First-principles data

| formula | symmetry | theory | result |
|---|---|---|---|
| Y2In3Ga2 | Cmmm | DFT (r2SCAN) | electrons per atom (filled shells, Ga 4s) 1.0; band centre from the Fermi level (filled shells, Ga 4s) -7.07 eV; electrons per atom (filled shells, Ga 4p) 2.4; band centre from the Fermi level (filled shells, Ga 4p) -2.76 eV |
| BaAuPuTe3 | Cmcm | r2SCAN+rVV10 | electrons per atom (filled shells, Ba 5p) 6.0; band centre from the valence band top (filled shells, Ba 5p) -14.02 eV; electrons per atom (filled shells, Au 5d) 9.8; band centre from the valence band top (filled shells, Au 5d) -4.50 eV; electrons per atom (filled shells, Pu 6d) 2.3; electrons per atom (filled shells, Pu 5f) 5.4 |
| clinopyroxene CaCoGe2O6 | - | r2SCAN+U | electrons per atom (filled shells, O 2p) 5.1; band centre from the valence band top (filled shells, O 2p) -3.54 eV |
| LaMn4Al8 | I4/mmm | DFT (r2SCAN) | electrons per atom (filled shells, Al 3p) 2.3; band centre from the Fermi level (filled shells, Al 3p) -3.56 eV |